Computed values

OFR2 run on Zn5S4Te (I-4) (remark: doubtful: it includes the strain energy of another functional's geometry) finished: energy of formation = -0.8 eV/atom
DFT-HSE06 run on AlLuNb2O8 (Cm), on the lattice of LuGaNb2O8 finished: calculated smallest direct gap = 5.061 eV
PET-MAD-S 1.6 (machine-learned potential) run on Ga5InP7Sc (R3m) finished: lowest optical phonon at the zone centre (negative if imaginary) = 19.89 cm⁻¹
DFT-r2SCAN run on AlCuNiSc (F-43m) finished: lowest optical phonon at the zone centre (negative if imaginary) = 109.8 cm⁻¹
TASK run on AgLiNaSb (F-43m) finished: hole mass (harmonic mean over directions) = 0.155 m_e
r²SCAN+rVV10+SOC run on S2Se4Sn2Zr (C2/m), at 1 GPa finished: volume = 24 Å³/atom
DFT-HSE06 run on Fe2Ga3 (P-3m1) finished: volume = 15 Å³/atom
DFT-PBEsol run on Al3AsP2 (Imm2), +1.6% biaxial strain in the (001) plane (remark: without LO-TO splitting) finished: top optical phonon = 424 cm-1
BLYP run on ILi6O5P (F-43m) finished: calculated smallest direct gap = 5.555 eV
DFT-PBEsol run on Pt2Mo-type Ni2V, +1% uniaxial strain along [001] finished: density of states within about 0.2 eV of the Fermi level = 0.849 states/eV per atom, mean Fermi velocity = 3.472 10⁵ m/s, energy relative to the unstrained cell = 0.937 meV/atom, uniaxial stress, positive in tension = 2.776 GPa
DFT (LDA) run on Cs2F5MoO (I4mm) (remark: doubtful: it includes the strain energy of another functional's geometry) finished: energy of formation = -2.9 eV/atom
PET-MAD-S 1.6 (machine-learned potential) run on CuNbRu (I4mm) finished: elastic constant C44 = 82.19 GPa, Poisson's ratio (Hill average) = 0.338
DFT-PBEsol run on CoCu3Mg2 (R-3m) finished: bulk modulus = 116 GPa
rev-vdW-DF2 run on BiCa2K2Sb (P4mm) finished: mean electron mass = 0.19 m_e
rMS-RPBEl run on ordered Ba0.75Ca0.25 (Fm-3m) (remark: doubtful) finished: mean Fermi velocity = 1.899 10⁵ m/s
DFT-HSE06 run on ordered Al0.75Ga0.25N (Amm2) finished: mean distance from Al to its 4 nearest neighbours = 1.890 Å
DFT-PBEsol run on CdMg2O3 (Pmmm) finished: volume = 11 Å³/atom
r²SCAN+D3(BJ) run on As2SSe2 (R-3m), -1.5% biaxial strain in the (0001) plane finished: volume = 22 Å³/atom
DFT-r2SCAN run on MgPb2Sn2Te5 (Imm2) (remark: without LO-TO splitting) finished: top optical phonon = 180 cm-1
HISS run on NbTaV (Imma) finished: density of states within about 0.4 eV of the Fermi level = 0.827 states/eV per atom, highest zone-centre vibration of the computed cell = 309.2 cm⁻¹
r²SCAN-L run on ZrAgZn (P-6m2) finished: energy of formation = -0.1 eV/atom
PET-MAD-S 1.6 (machine-learned potential) run on Au2InSScSe3 (P1) finished: energy of formation = -0.7 eV/atom
DFT-r2SCAN run on Ga3In2P4Sb (Cm) finished: energy of formation = -0.4 eV/atom
PET-OMat-S (machine-learned potential) run on As2CaLaPd2 (P-3m1) finished: energy of formation = -1.1 eV/atom
DFT-HSE06 run on AlGa3Sb3As (Pm) finished: calculated band gap = 0.4 eV
DFT-PBEsol run on NaAg3Sr2S4 (Cm) (remark: doubtful) finished: mean electronic relative permittivity = 6.619, long-wavelength refractive index (mean over directions) = 2.573
r²SCAN0 run on ordered ZrS1.25Se0.75 (Pm) finished: calculated smallest direct gap = 2.249 eV
HSE06+BSE run on CaBePH (P3m1) finished: refractive index at 589 nm with excitons = 3.261
DFT-r2SCAN run on AsO6SbSc2 (R3m) finished: volume = 15 Å³/atom
r²SCAN+rVV10+SOC run on SnMoS4 (Cm) finished: energy of formation = -0.5 eV/atom
MS2 run on AlBaGeZn2 (Imm2) finished: calculated band gap = 0.0 eV
DFT-r2SCAN run on Al3Ga2In2Sb7 (R3m) finished: energy of formation = -0.2 eV/atom